{"compound": "ZrTiSe2Te2", "system": "I substitutional on Se (next to 2 Ti and 1 Zr) in a sheet, I doping level: 25%", "method": "DFT-PBE", "DOS near E_F (about ±0.4 eV) [states/eV per atom]": 0.460}
{"compound": "PdPtSi2", "space_group": "Pmc21", "method": "LAK", "DOS near E_F (about ±0.4 eV) [states/eV per atom]": 0.237}
{"compound": "HfZr2TiN4", "space_group": "P2/m", "method": "optB86b-vdW", "DOS near E_F (about ±0.4 eV) [states/eV per atom]": 0.375}
{"compound": "NbW3Se8", "space_group": "Pmm2", "system": "neutral Se vacancy (site 1 of 4), periodic cell with 24 atoms", "method": "rev-vdW-DF2", "DOS near E_F (about ±0.4 eV) [states/eV per atom]": 0.397}